First-principles data

A neutral Cu-site vacancy in Sc$_{3}$Cu$_{2}$Ga$_{9}$ (Immm, #71) (42-atom supercell, referenced to the pure elements) was studied in r2SCAN+rVV10 (remark: doubtful: it includes the strain energy of another functional's geometry), where its formation energy equals 0.53 eV. Within PET-OMat-S (machine-learned potential), CsAcTe2 (R-3m) is found to have a volume of 47.0 Å³/atom. Ag$_{8}$Ga$_{3}$ (C2/m, #12) was studied in r2SCAN meta-GGA, where its calculated band gap equals 0.00 eV. Within DFT-LDA, a neutral S-site vacancy (site 1 of 4) in Cd$_{4}$HgS$_{4}$Se (Cm, #8) (30-atom supercell, referenced to the pure elements) is found to have a formation energy of 2.75 eV. A neutral As vacancy (next to 3 Cu) in Sr2AgCuAs2 (P-6m2) (24-atom cell) was studied in DFT (PBEsol) (remark: doubtful), where its net spin moment of the cell equals 0.416 μB and its largest spin moment on one atom equals 0.015 μB. Bi substituting for S (site 1 of 2) in SrCa5S6 (C2/m) (1 in 18) was studied in r2SCAN meta-GGA, where its substitution energy equals 5.00 eV. Within MACE-MPA-0 (machine-learned potential), Sc3Co2RhPt6 (C2/m) is found to have a formation energy of -0.82 eV/atom. Y$_{7}$TaIr$_{6}$Au$_{2}$ (I4mm, #107) (dopants on nearby sites) was studied in MS-PBEl (remark: doubtful: it includes the strain energy of another functional's geometry), where its interaction energy of the pair (negative for attraction) equals -0.738 eV. Within DFT (PBEsol), SrAu$_{2}$Zn$_{2}$ (I4/mmm, #139) is found to have a volume of 20.8 Å³/atom. Within SevenNet-0 (machine-learned potential), a WIr$_{2}$In(110) slab (P4/mmm, #123) (12.1-Å-thick slab) is found to have a surface energy of 1.42 J/m2. Cu$_{2}$Al$_{2}$S$_{3}$Te (C2, #5) was studied in HSE06 hybrid DFT, where its calculated band gap equals 2.45 eV. a Cs$_{2}$TaI$_{6}$(111) slab (Fm$\bar{3}$m, #225) (13.1-Å-thick slab) was studied in optPBE-vdW, where its density of states within about 0.2 eV of the Fermi level equals 1.168 states/eV per atom. Within r2SCAN meta-GGA, Li substituting for Zn (site 1 of 5) in MgZn5SSe5 (Cm) (1 in 15) is found to have a substitution energy of 0.38 eV. A 2D slab of WMo$_{3}$Se$_{4}$Te$_{4}$ (Cm, #8) (2 layers thick) was studied in HSEsol (remark: doubtful), where its electron affinity equals 4.65 eV. Within r2SCAN meta-GGA, a Hf-for-Sc substitution (site 1 of 4) in Sc$_{9}$ZrIn$_{2}$ (P4/mmm, #123) (1 in every 18 substituted) is found to have a lattice constant a of 4.516 Å, a lattice constant c of 13.81 Å, a mean distance from the doped site to its 12 nearest neighbours of 3.201 Å and a change in volume per atom of -0.437 %. Within HSE06+D3, Mg$_{2}$Al$_{2}$S$_{2}$Se$_{3}$ (P$\bar{3}$m1, #164) is found to have a calculated band gap of 2.43 eV. Within HSE06 hybrid DFT, CuSiP$_{2}$ (I$\bar{4}$2d, #122) is found to have a density of states within about 0.4 eV of the Fermi level of 0.411 states/eV per atom. Within r2SCAN meta-GGA, neutral Pt on the Sn site (site 1 of 2) in Sn$_{4}$PtSe$_{10}$ (P$\bar{3}$m1, #164) (45-atom supercell, referenced to the pure elements) (remark: doubtful: it includes the strain energy of another functional's geometry) is found to have a formation energy of -0.46 eV. Within PBEsol+D3(BJ), the (001) surface of MgB2C2 (Pnnm) (6.9 Å film) is found to have an ionization potential of 5.02 eV. A P-for-S substitution (4-fold site) in Ba$_{2}$Cu$_{3}$VS$_{6}$ (C2/c, #15) (1 in every 12 substituted) was studied in MACE-MPA-0 (machine-learned potential), where its substitution energy equals 0.93 eV. An As-for-Ge substitution (4-fold site) in Ca$_{2}$Cu$_{4}$PtGe$_{3}$ (C222, #21) (1 in every 9 substituted) was studied in r2SCAN+SOC, where its density of states within about 0.4 eV of the Fermi level equals 0.376 states/eV per atom. Within DFT (PBEsol), CsMg2Hg2As3 (Pmmm) is found to have a volume of 26.5 Å³/atom. a Pd$_{2}$B(010) slab (Pnnm, #58) (5.1-Å-thick slab) was studied in MACE-MPA-0 (machine-learned potential), where its surface energy equals 1.57 J/m2. Within DFT (PBEsol), a Si-for-Ga substitution in GaAl$_{2}$BAs$_{4}$ (Pmm2, #25) (1 in every 4 substituted) is found to have a substitution energy of 1.26 eV. The (001) surface of NbGa (I41/amd) (4.9 Å film) was studied in TM (remark: doubtful: it includes the strain energy of another functional's geometry), where its surface energy equals 2.04 J/m2. Within r2SCAN meta-GGA, a neutral Au-site vacancy in PdAu$_{2}$Al$_{6}$ (C2/m, #12) (45-atom supercell, referenced to the pure elements) is found to have a formation energy of 2.85 eV. Within GFN1-xTB (tight binding), SiGe$_{17}$C$_{2}$ (Cm, #8) (middle dopant pair) is found to have a density of states within about 0.4 eV of the Fermi level of 0.180 states/eV per atom. a L12 TiIr$_{3}$(111) slab (11.1-Å-thick slab) was studied in OFR2, where its density of states within about 0.2 eV of the Fermi level equals 0.995 states/eV per atom. W$_{2}$STe$_{3}$ (Pm, #6) was studied in rev-vdW-DF2, where its density of states within about 0.4 eV of the Fermi level equals 0.274 states/eV per atom. A neutral F interstitial in Mg2Zn2S3Te (P3m1) (32-atom cell, from the pure elements) was studied in MS-B86bl (remark: doubtful: it includes the strain energy of another functional's geometry), where its formation energy equals -3.41 eV. Within r2SCAN-L, a Cd-for-vanadium substitution in NiV$_{2}$S$_{4}$ (P$\bar{1}$, #2) (1 in every 10 substituted) (remark: doubtful: it includes the strain energy of another functional's geometry) is found to have a substitution energy of 3.01 eV. Within MACE-MPA-0 (machine-learned potential), neutral Ti on the Sr site in Sr$_{4}$TaTi$_{3}$O$_{12}$ (Im$\bar{3}$m, #229) (40-atom supercell, referenced to the pure elements) is found to have a formation energy of 5.05 eV.